{"compound": "β-ZrF4(-111) slab", "system": "ligand transfer F* + Hhfac → hfac* + HF, which hands hfac to a top Zr atom (originally bonded to 6 F), 1.80 nm² cell", "method": "r2SCAN+rVV10", "length of the new O-Zr bond in the product [Å]": 2.14}
{"compound": "a bilayer of WSiGeN4 (N-Si-N-W-N-Ge-N from the bottom) on MoSi2N4 sliding from AbBcBbA BaAcAaB to AbBcBbA CbBaBbC stacking", "system": "sites lettered from the bottom, anions in capitals, strained to a common lattice", "method": "rev-vdW-DF2", "remark": "not checked against measurements; this method probably binds layers somewhat too strongly", "interlayer binding energy (in AbBcBbA BaAcAaB stacking) [meV/Å²]": 25.99, "sliding barrier (out of AbBcBbA BaAcAaB stacking) [meV per unit cell]": 43.48, "sliding barrier per area (out of AbBcBbA BaAcAaB stacking) [meV/Å²]": 5.847, "sliding barrier (out of AbBcBbA CbBaBbC stacking) [meV per unit cell]": 0.48}
{"compound": "cubic Y2O3", "system": "substitutional fluorine on the oxygen site complexed with hydrogen at an interstitial site, charge -1, spin 1/2, about C1 symmetry, nucleus: H with 4 Y at 2.30 to 2.43 Å, 1 F at 2.48 Å and 4 O at 2.55 to 2.63 Å, part of the defect, 4.5 Å from the atom with the most spin", "method": "r2SCAN on HSE06 geometries", "isotropic ¹H hyperfine coupling a [MHz]": 0.27, "axial ¹H hyperfine coupling b (A∥ = a + 2b) [MHz]": 0.37, "net spin on the atom (in its Voronoi cell) [electrons]": 0.000}
{"compound": "ZnInGaO4", "space_group": "R3m, No. 160", "system": "substitutional platinum on the gallium site, ordered model, neutral, 1 unpaired electron", "method": "r²SCAN", "displacement of Pt from the lattice site [Å]": 0.25}
{"compound": "the reaction Rh(acac)(cod)* → Rh(cyclo[CH2CH2CHCHCH2CHCHCH])(acac)* + H* on Rh(111) precovered with 5.7 NH per nm²", "system": "1.57 nm² cell, acac: acetylacetonate, cod: 1,5-cyclooctadiene", "method": "harmonic transition-state theory on r2SCAN+rVV10//rev-vdW-DF2", "remark": "the same calculation in rev-vdW-DF2 missed its lab check on clean surfaces' barriers; any barrier to entering the layer is left out; the slab's lower magnetic state isn't used; may be too fast, as any rise to the separated fragments isn't counted", "log10 of the reaction probability per collision from the gas (300 °C, if the layer doesn't block it)": -2.3}
{"compound": "a-InGaZnO (In:Ga:Zn = 1:3:2)", "system": "Ga atom (bonded to 4 O; 3.68 Å from the defect) at interstitial H (charge +1; as a hydroxyl; nearest metals Ga at 2.4 Å, In at 2.6 Å, Ga at 2.7 Å, Zn at 2.9 Å and Ga at 3.2 Å)", "method": "LAK on r2SCAN geometries", "remark": "such values missed their lab check; a learned potential made the glass", "quadrupole coupling C_Q of ⁷¹Ga [MHz]": 22.5}
{"compound": "a-GaZnO (Ga:Zn = 5:1)", "system": "O atom (neighbours Ga at 1.87 Å (which has 4 O), Ga at 1.95 Å (5 O), Ga at 2.00 Å (4 O); 1.79 Å from the defect) at an O vacancy with one H 2.9 Å away (charge 0; as H on metal; the missing O was bonded to 3 Ga; the metals nearest to the vacant site are Ga at 1.7 Å, Ga at 1.8 Å, Ga at 2.2 Å, Ga at 3.4 Å and Ga at 3.4 Å)", "method": "LAK on r2SCAN geometries", "remark": "not checked against measurements; a learned potential made the glass; this form is never the stable one in HSE06", "isotropic ¹⁷O hyperfine coupling [MHz]": -74.2, "principal ¹⁷O hyperfine value (smallest in size) [MHz]": -61.2, "principal ¹⁷O hyperfine value (middle in size) [MHz]": -61.8, "principal ¹⁷O hyperfine value (largest in size) [MHz]": -99.7}
{"compound": "gaseous MgH(OMe)", "system": "name: hydrido(methoxo)magnesium", "method": "binary-encounter-Bethe (BEB) theory on G0W0 levels//ωB97X-D3(BJ)", "remark": "not checked against measurements", "total electron-impact ionization cross section at 10 eV [Å²]": 0.0156, "total electron-impact ionization cross section at 12 eV [Å²]": 0.656, "total electron-impact ionization cross section at 15 eV [Å²]": 1.77, "total electron-impact ionization cross section at 20 eV [Å²]": 3.80, "total electron-impact ionization cross section at 30 eV [Å²]": 6.33, "total electron-impact ionization cross section at 50 eV [Å²]": 8.16}
{"compound": "the aqueous cleavage of the Ti-O bond of Ti(OH)3-OTi(OH)3 (a cluster model of TiO2) by F⁻", "system": "2 further explicit waters, etchant at 1 mol/L, a path on which the metal first binds the new group", "method": "LC-ωPBE-D3(BJ)/SMD//B3LYP-D4", "remark": "this method missed its lab check; the metal has fewer neighbors than in many solids, so may react far more easily than its film; the metal may hold too few waters; ωB97M-V's barriers on metals are below measured ones; forms with a further bridge, which can be much lower, were left out", "Gibbs energy barrier at 25 °C (largest rise from the reactants or any minimum reached first) [kJ/mol]": 40.9, "log10 of the Eyring rate per bond in s⁻¹ (25 °C, 1 mol/L of etchant)": 5.6}
{"compound": "third transition state in the aqueous oxidation of the Si-Si bond of SiHF-Si on an edge of a ten-atom cage cut from silicon and capped with H, as on a (100) face (a cluster model of silicon) by H2O2 with F⁻", "system": "3 further explicit waters, etchant at 1 mol/L, its parts already together, multistep oxidation; at this point: 2 Si-O bonds form, Si-Si breaks and O-O breaks", "method": "ωB97M-V/SMD//B3LYP-D4", "Si-Si Wiberg bond order (bond to the leaving group)": 0.65, "intrinsic atomic orbital charge on the central Si [e]": 0.94, "intrinsic atomic orbital charge on the leaving Si [e]": 0.04, "Si-O Wiberg bond order (forming bond)": 0.06}
{"compound": "wurtzite BeO", "space_group": "P63mc, No. 186", "system": "missing beryllium atom, net spin 2 μB at charge 0 and 1 μB at charge -1", "method": "DD-r2SCAN", "remark": "such values missed their lab check", "vertical emission energy if radiative (electron capture at charge 0) [eV]": 7.26, "vertical photoionization energy (electron release from charge -1) [eV]": 10.12, "vertical emission energy if radiative (hole capture at charge -1) [eV]": 1.59, "vertical photoionization energy (hole release from charge 0) [eV]": 4.45}
{"compound": "alpha-Ga2O3", "space_group": "R-3c", "system": "Cl on O's site, charge +1, no free-carrier scattering, 1e20 defects/cm³", "method": "r2SCAN + T-matrix and Boltzmann transport", "remark": "this method missed its lab check on dopants that give free carriers; the defect's scattering is probably a little low", "lattice thermal conductivity at 300 K (perpendicular to c) [W/(m K)]": 14.6, "lattice thermal conductivity at 300 K (along c) [W/(m K)]": 15.4}
{"compound": "breaking in water of the silicon–oxygen bond of SiF3-OSiH3, a cluster mimicking SiO2, by NH2OH binding through its own oxygen", "system": "3 further explicit waters, etchant at 1 mol/L, associative path", "method": "ωB97M-V/C-PCM//B3LYP-D4", "remark": "this method missed its lab check; in ωB97M-V/SMD it lies below a neighboring minimum, so is no barrier from that side", "Gibbs energy of the fourth transition state relative to the separated reactants (2 H transfers, 25 °C) [kJ/mol]": 30.2, "Gibbs energy of the fifth transition state relative to the separated reactants (H transfer, 25 °C) [kJ/mol]": 25.7}
{"compound": "dissociation of adsorbed HCl into adsorbed Cl and H on the Si-terminated NiSi2(111) surface precovered with 15.6 Ni per nm²", "system": "1.15 nm² cell", "method": "rev-vdW-DF2", "Cl-H distance in the transition state (breaking bond) [Å]": 1.51, "magnitude of the transition state's imaginary frequency (rigid slab) [cm-1]": 340, "net Bader charge on the adsorbate in the transition state [e]": -0.20, "zero-point correction to the forward barrier [eV]": -0.11}
{"compound": "a-GaZnO (Ga:Zn = 1:2)", "system": "Zn atom (bonded to 4 O; 3.59 Å from the defect) at an O vacancy (charge 0; the missing O was bonded to 1 Ga and 3 Zn; nearest metals Zn at 1.4 Å, Ga at 1.7 Å, Zn at 1.9 Å, Zn at 2.4 Å and Zn at 3.4 Å)", "method": "r²SCAN", "remark": "such values missed their lab check; a learned potential made the glass", "quadrupole coupling C_Q of ⁶⁷Zn [MHz]": 22.4, "field-gradient asymmetry η": 0.43}
{"compound": "a-InGaZnO (In:Ga:Zn = 1:4:1)", "system": "O atom (neighbours Ga at 1.84 Å (which has 4 O), Ga at 1.89 Å (5 O), Ga at 2.22 Å (5 O); 3.43 Å from the defect) at an O vacancy (charge 0; the missing O was bonded to 3 Ga; nearest metals Ga at 1.5 Å, Ga at 1.6 Å, Ga at 2.6 Å, Ga at 3.5 Å and Zn at 3.5 Å)", "method": "HSE06 on r2SCAN geometries", "remark": "such values missed their lab check; a learned potential made the glass", "quadrupole coupling C_Q of ¹⁷O [MHz]": 5.24, "field-gradient asymmetry η": 0.60}